Computed values

the gas-phase reaction Ti(C5Me5)(OMe)3 + HF → TiF(OMe)3 + C5Me5H; transition-state theory on ωB97M-V//PBE0-D3(BJ) (remark: not checked against measurements; the barrier from the reactants' complex may be much higher); log10 of the pseudo-first-order rate constant in s⁻¹ at 100 Pa of co-reactant and 200 °C -6.3; log10 of the pseudo-first-order rate constant in s⁻¹ at 100 Pa of co-reactant and 300 °C -4.7; log10 of the pseudo-first-order rate constant in s⁻¹ at 100 Pa of co-reactant and 400 °C -3.7
gas-phase dissociation SiMe3(vinyl) → SiMe3 + C2H3; B2GP-PLYP-D3(BJ)//ωB97X-D3(BJ) (remark: not checked against measurements); energy required to break the bond at T = 0 K 4.26 eV
sinoite (Si2N2O), N-on-O antisite paired with a H interstitial, charge +1, spin 1/2, about Cs symmetry, nucleus: Si with 4 N at 1.70 to 1.78 Å, 1.78 Å from the atom with the most spin, mean of 2 alike; r²SCAN on HSE06 geometries (remark: the isotropic part lacks core polarization); ²⁹Si isotropic hyperfine coupling constant 24.9 MHz; anisotropic ²⁹Si hyperfine constant b (A∥ = a + 2b) -0.46 MHz
β-ZrF4 (-111) facet, reaction Zr* + 4 F* + 2 Al(CH3)3(g) → Zr vacancy + ZrF2(CH3)2(g) + 2 AlF(CH3)2(g) at a top Zr atom (originally bonded to 6 F), 1.80 nm² cell; ωB97M-V//r²SCAN+rVV10 (remark: r2SCAN+rVV10 missed its lab check on which materials etch); overall reaction energy per atom removed 3.28 eV
tBuNH2 adsorbed on bare NiAl(110), coverage 1.08 per nm², intact; r²SCAN+rVV10; length of the shortest adsorbate-to-surface N-Al bond 2.10 Å; largest change in C-N bond length on adsorption 0.033 Å; largest adsorption-induced change in C-C bond length -0.012 Å
wurtzite CdSe, Mg substitutional on Cd; r²SCAN+rVV10 with HSE06 band edges; only thermodynamically stable charge state 0.00 e
reaction RuOF4(g) + 2 N2H4(g) → Ru(s) + NHNH(g) + N2(g) + H2O(g) + 4 HF(g); rev-vdW-DF2 (remark: this method missed its lab check, putting depositions too far uphill); electronic reaction energy ΔEr -3.59 eV; ΔG at 200 °C with each gas at 1 bar -6.57 eV; ΔG at 300 °C with each gas at 1 bar -7.12 eV; ΔG at 400 °C with each gas at 1 bar -7.68 eV
Y-doped ferroelectric orthorhombic ZrO2 (Pca2_1, 12.5% of cation sites) with charge-compensating vacancies on 3.12% of the O sites and the dopants successively filling adjacent cation planes perpendicular to the a axis, stress-free, Zr28Y4O62 cell, uniform polarization reversal with the polar and spacer layers swapping roles; LDA (remark: the same calculation in r2SCAN+rVV10 missed its lab check; the polar phase is strongly distorted; real films switch at far lower fields); Ec (intrinsic, max. path slope, forward) 6.8 MV/cm; backward-switching intrinsic Ec, from the steepest gradient of the energy–polarization path 2.5 MV/cm
the aqueous conversion of [Zn(NH3)2(H2O)4]²⁺ (octahedral, singlet) to [Zn(NH3)2(H2O)2]²⁺ (tetrahedral, singlet), balanced by liquid water; PBE0-D3(BJ)/SMD//B3LYP-D4 with no outer waters (remark: not checked against measurements); standard ΔG at 25 °C -8.7 kJ/mol
monoclinic HfO2 in P21/c, Au on Hf's site, in its lowest form at each charge; HSEsol (remark: not checked against measurements); minimum eigenvalue of the elastic dipole tensor P(q = +1), electron chemical potential at the VBM (positive for a defect that expands the host) -10.3 eV; second-largest principal value of the elastic dipole tensor Pij at q = +1 with the Fermi level at the valence band edge (positive sign for expansion) -0.1 eV; maximum eigenvalue of the elastic dipole tensor Pij for q = +1 and EF = E_VBM (positive = expansive) 7.5 eV
Br-loss channel forming WOBr3⁻ in DEA to gaseous WOBr4; r²SCAN-D4//ωB97X-D3(BJ) (remark: not checked against measurements); thermochemical threshold at 0 K 0.06 eV
surface reaction CH3CH2C(O)CHCHCHCH* + O* ⟶ CH3CHC(O)CHCHCHCH* + OH* on the Ni(111) slab; harmonic transition-state theory on RPBE//rev-vdW-DF2 (remark: close to its periodic image, so may depend on the cell's size; the barrier may be too low, as DFT didn't follow the whole path); log10 of the site-normalized backward rate constant in s⁻¹ at unit coverages, 300 °C 9.0
bare TiN(100), tricarbonyl(cycloheptatriene)molybdenum adsorbed on a full inhibitor layer of butanal (bound by butanal → C4H7O* + ½ H2; 5.6 per nm²), 1.78 nm² cell; transition-state theory on r²SCAN+rVV10 (remark: not checked against measurements; its electronic state is in doubt; with estimated vibrations); log10(k_des/s⁻¹) for molecular desorption at 150 °C 12.0
Co solute atom in the Σ9 (221)/[1-10] symmetric tilt GB of face-centred cubic Cu, one solute atom per 0.77 nm²; r²SCAN (remark: only its sign was checked against measurements); change in Griffith work of interfacial separation per solute atom (Rice-Wang, negative if embrittling), solute at the energetically preferred site on either fracture surface 0.00 eV; ΔW_sep (solute at its lowest-energy fracture-surface site) 0.00 J m⁻²
Ru-for-Ni substitution in amorphous Ni55W45, mean over sites; RPBE on r²SCAN geometries (remark: not checked against measurements; a learned potential made the glass; sites were chosen for an easy hop of the host's atom); attractive interaction energy with a neighbouring Ni vacancy (negative if repulsive) -0.01 eV
zinc-blende SiGe in F-43m, vacancy of Ge next to a vacancy of Si, an ordered alloy, charge -3, spin 1/2, about C1 symmetry, nucleus: Si with 3 Ge at 2.41 to 2.51 Å, 5.55 Å from the atom with the most spin; DD-PBE0 on HSE06 geometries (remark: sensitive to the k-mesh); spin density integrated over the atom's Voronoi cell -0.002 electrons
sellaite (MgF2), Zn interstitial; r²SCAN with HSE06 band edges (remark: a further charge may be stable; a lower state may be missing); lowest stable charge state q 0.00 e
N at the coincidence interface between Cu(111) and bcc Ta(110), one solute atom per 0.78 nm², matched at 14:10 surface cells, rotated by 10.2°, Ta strained by 3.1% and -2.7%; RPBE (remark: the same calculation in r2SCAN missed its lab check; an idealized interface, with no sites tried inside the Ta; the conductor would break within itself first); ΔW_sep per solute atom (Rice-Wang), solute on the Cu fracture surface, negative for embrittlement 3.69 eV
[Co(C6H4O2)2]²⁻ dianion in the aqueous phase, distorted tetrahedral, quartet, ligand bound by 4 phenolic O; ligand, in any protonation state: catecholate; B3LYP-D4/C-PCM with no outer waters; bond length from Co to the ligand's phenolic O 1.987 Å
amorphous In-Ga-Zn oxide (In:Ga:Zn = 2:1:2), O atom (bonded to 2 In and 2 Zn at 1.91 to 2.22 Å), defect-free, quenched sample 3; LAK on r²SCAN geometries (remark: such values missed their lab check; a learned potential made the glass); NQCC C_Q for ¹⁷O 2.25 MHz
cyclo[CH(SiCl2)CHCHCHCH] adsorbed on Ni/Si-terminated NiSi(111); rev-vdW-DF2 (remark: this method missed its lab check); E_form using HCl, SiH4, CH4 and H2 gases as references 1.89 eV
pristine Mo(110), reaction MoO2Cl2 → MoO2Cl2* (between the inhibitors) at a full inhibitor layer of butanal (bound by butanal → C4H7O* + ½ H2; 5.9 per nm²), 1.54 nm² cell; optB88-vdW//r²SCAN+rVV10 (remark: not checked against measurements; the adsorbed precursor is ionized, so this holds only at about one per cell; the top may be a constrained point on the way into the layer); surface reaction barrier starting from the adsorbed state 1.33 eV
beta-Ga2O3, Sb substitutional on Ga, octahedral Ga site, neutral, 1e20 defects/cm³, 300 K, relaxation-time approximation; HSE06 (partly with r²SCAN force constants) + T-matrix and Boltzmann transport (remark: the same calculation in r2SCAN missed its lab check); frequency below which phonons carry 50% of the heat 2.2 THz; MFP at the 50% point of the phonon thermal conductivity accumulation function 56 nm
an isolated pair of neutral Ge and Bi atoms, lowest electronic state found, relative to the separate atoms; scalar-relativistic CCSD(T) (remark: not checked against measurements; lacks spin-orbit coupling, which matters here); potential energy of interaction with the atoms 1.8 Å apart 4.521 eV; potential energy of interaction with the atoms 2 Å apart 0.051 eV; potential energy of interaction with the atoms 2.2 Å apart -1.698 eV